Computed values

Within r²SCAN, Sr4CoSbO8 in Cmmm, #65 is found to have a ΔEf of -2.48 eV/atom.

Within r²SCAN, SmFe2Al in Pmma, #51 is found to have a ΔEf of -0.21 eV/atom.

Fe7(AsO4)6 in P-1 was studied in r²SCAN+U, where its ΔEf equals -1.56 eV/atom.

Within r²SCAN+D4, P4O3S6 in P2_1/m, #11 is found to have a ΔEf of -0.83 eV/atom.

CuMn2Ti3(PO4)6 in P1, #1 was studied in HSE06, where its ΔEf equals -2.47 eV/atom.

RbLiFe2Si4O12 in C2, #5 was studied in r²SCAN+U, where its ΔEf equals -2.59 eV/atom.

Ba7Hf(BO3)6 in R-3, #148 was studied in r²SCAN, where its ΔEf equals -3.10 eV/atom.

Within r²SCAN+rVV10, La3PN5 in P-1, #2 is found to have a ΔEf of -1.42 eV/atom.

ZrWTc2 in Fm-3m, #225 was studied in r²SCAN, where its ΔEf equals -0.31 eV/atom.

Within HSE06, RbRh5S8 in C2/m is found to have a ΔEf of -0.79 eV/atom.

Within r²SCAN, Hf3GaN in Cmcm, #63 is found to have a ΔEf of -1.13 eV/atom.

NaMo6Se8 in R-3 was studied in r²SCAN, where its ΔEf equals -0.71 eV/atom.

Within r²SCAN, Zr3Ni4Si4 in Immm, #71 is found to have a ΔEf of -0.91 eV/atom.

Within r²SCAN+U, MgZnFe4O8 in F-43m, #216 is found to have a ΔEf of -1.89 eV/atom.

Ti4Ni2C in Fd-3m, #227 was studied in r²SCAN, where its ΔEf equals -0.56 eV/atom.

Ti3Tc2Al in Fd-3m, #227 was studied in r²SCAN, where its ΔEf equals -0.32 eV/atom.